Computed values

| compound | space group | theory | result |
|---|---|---|---|
| Ba₂Gd(CO₃)₂F₃ | Pbcn, No. 60 | DFT-r2SCAN | avg. Bader charge (Ba) 1.72 e; avg. Bader charge (Gd) 2.28 e; avg. Bader charge (C) 2.36 e; avg. Bader charge (O) -1.33 e; avg. Bader charge (F) -0.83 e |
| C₁₆H₁₅NO₃ | P1̄, No. 2 | r2SCAN+rVV10 | avg. Bader charge (C) 0.24 e; avg. Bader charge (H) 0.07 e; avg. Bader charge (O) -1.17 e; avg. Bader charge (N) -1.26 e |
| CsYZnCl₆ | P312, No. 149 | r2SCAN+rVV10 | avg. Bader charge (Cs) 0.90 e; avg. Bader charge (Y) 2.19 e; avg. Bader charge (Zn) 1.24 e; avg. Bader charge (Cl) -0.72 e |
| RbTa(AsO₄)₂ | C2/m, No. 12 | DFT-r2SCAN | avg. Bader charge (Rb) 0.91 e; avg. Bader charge (Ta) 3.13 e; avg. Bader charge (As) 2.87 e; avg. Bader charge (O) -1.22 e |